Computed values

[ωB97M-V/SMD//B3LYP-D4 with no outer waters] [Ti(C6H4O2)(OH)3(H2O)]− in water, distorted octahedral, singlet, ligand bound by 2 phenolic O; ligand, in any protonation state: catecholate: lowest Wiberg bond order from Ti to the ligand's phenolic O = 0.55, highest Wiberg bond order from Ti to the ligand's phenolic O = 0.61, lowest Wiberg index between titanium and a hydroxo ligand = 0.84, maximum Ti–OH Wiberg bond index = 0.88, Ti–O(water) Wiberg bond order = 0.18